Relaxed structures from a DFT study of the gas-phase ligand exchange WO2(C2H5)Cl + Zn(C2H5)2 → WO2(C2H5)2 + Zn(C2H5)Cl

They can include metastable forms and fragments. Learned potentials proposed many of the starting structures.

A free molecule (4 C, 10 H, 2 O and 1 W atoms, singlet), relaxed in ωB97X-D3(BJ):
17
pbc="F F F"
W 1.1 -0.514 -0.747
C -0.855 -0.293 -1.505
H -0.895 -0.53 -2.58
H -1.503 -1.027 -0.992
C -1.304 1.152 -1.231
H -1.234 1.417 -0.161
H -0.69 1.875 -1.791
H -2.354 1.311 -1.524
C 1.219 0.119 1.261
H 1.101 1.218 1.28
H 2.211 -0.101 1.687
C 0.101 -0.588 2.044
H 0.058 -0.24 3.089
H -0.897 -0.4 1.611
H 0.254 -1.679 2.065
O 2.138 0.433 -1.706
O 1.55 -2.154 -0.802

The products' complex (6 C, 1 Cl, 15 H, 2 O, 1 W and 1 Zn atoms, singlet), relaxed in ωB97X-D3(BJ):
26
pbc="F F F"
W 1.013 -0.657 -0.685
C -0.615 -0.86 -2.033
H -1.145 -1.767 -1.679
H -1.313 -0.029 -1.842
C -0.254 -0.959 -3.515
H -1.158 -1.045 -4.14
H 0.297 -0.066 -3.851
H 0.388 -1.829 -3.714
Cl -1.042 -0.152 0.943
O 2.195 -1.265 -1.728
O 1.449 1.024 -0.336
Zn 0.155 1.854 0.894
C 1.386 -2.068 0.848
H 2.453 -2.337 0.841
H 1.112 -1.701 1.846
C 0.513 -3.261 0.427
H -0.56 -3.047 0.556
H 0.684 -3.549 -0.626
H 0.744 -4.152 1.032
C -0.176 3.561 1.787
H -0.297 4.336 1.011
H 0.734 3.841 2.346
C -1.395 3.538 2.719
H -1.562 4.516 3.205
H -2.321 3.284 2.176
H -1.283 2.791 3.521

The products' complex (6 C, 1 Cl, 15 H, 2 O, 1 W and 1 Zn atoms, singlet), relaxed in ωB97X-D3(BJ):
26
pbc="F F F"
W -0.315 1.145 -0.708
C -2.179 0.487 -1.49
H -2.943 0.757 -0.74
H -2.38 1.075 -2.399
C -2.233 -1.014 -1.802
H -2.102 -1.62 -0.892
H -1.45 -1.303 -2.521
H -3.203 -1.292 -2.244
Cl -1.356 -0.091 1.455
O 0.921 -0.107 -0.53
O 0.145 2.073 -2.043
Zn 0.495 -1.37 0.943
C -0.263 2.724 0.689
H -1.347 2.982 0.685
H -0.062 2.331 1.697
C 0.604 3.938 0.362
H 0.341 4.369 -0.615
H 0.496 4.723 1.129
H 1.669 3.659 0.322
C 1.348 -3.005 1.593
H 1.519 -2.89 2.678
H 0.617 -3.827 1.496
C 2.657 -3.365 0.878
H 3.415 -2.572 0.988
H 2.506 -3.511 -0.205
H 3.101 -4.296 1.272
